DFT results

Crystal	System	Functional	Remark	min E_seg vs. substitutional solute in bulk Mo (E_seg < 0: segregation favored) [eV]
Pb at the Σ5 symmetric tilt grain boundary with [001] tilt axis and (310) GB plane in bcc Mo	Γ = 1/0.78 atoms/nm²	RPBE	the same calculation in r2SCAN missed its lab check	-1.07